Task: estimate the r2SCAN+rVV10, harmonic result for TlScSe₂ (No. 194) (element: Tl).
Answer: lowest ω_opt(Γ) (r2SCAN+vdW, negative if imaginary) 31 cm-1, largest vibrational wavenumber at the Brillouin-zone centre (r2SCAN, LO shift omitted) 302 cm-1, ω_min at cell-doubling q-points (r2SCAN, negative if imaginary) 18 cm-1, largest imaginary phonon frequency (r2SCAN, given as negative, 0 if none) 0 cm-1, maximum phonon frequency (r2SCAN) 303 cm-1 and ⟨ω_ph⟩ (r2SCAN) 124 cm-1